Simulation summary

bare Ru(0001), N atom (bonded to 2 C and Zr) of intact adsorbed Zr(NEtMe)4, coverage 0.63 per nm²
functional: r²SCAN on r²SCAN+rVV10 geometries
ground-state q$_{Bader}$(N): -1.30 e

Nb$_{4}$N$_{3}$ (I4/mmm, no. 139), palladium diffusing by the vacancy mechanism, occupying the Nb lattice site, associated with a missing Nb atom
functional: optB86b-vdW on r²SCAN geometries
remark: not checked against measurements
vacancy–solute binding energy, positive for attraction: 0.36 eV